Calculated properties

a-GaZnO (Ga:Zn = 1:5), Zn atom (bonded to 4 O at 1.97 to 2.15 Å), defect-free, quenched sample 5 by r²SCAN with semicore states (remark: such values missed their lab check; a learned potential made the glass) => ⁶⁷Zn quadrupole coupling C_Q (eQV_zz/h) 30.3 MHz
a-In–Ga–Zn–O with cation ratio In:Ga:Zn = 1:3:6, Zn atom (bonded to 4 O; 2.60 Å from the defect) at an O vacancy holding one H (charge -1; as H on metal; the missing O was bonded to 1 In, 1 Ga and 2 Zn; nearest metals Zn at 1.6 Å, Zn at 1.8 Å, Ga at 2.2 Å, In at 2.3 Å and Zn at 2.6 Å) by HSE06 on r²SCAN geometries (remark: such values missed their lab check; a learned potential made the glass; it may ionize in a larger cell; metals trap two of the electrons, and in HSE06 such forms are almost never as stable as charge +1) => ⁶⁷Zn quadrupole coupling C_Q (eQV_zz/h) 18.0 MHz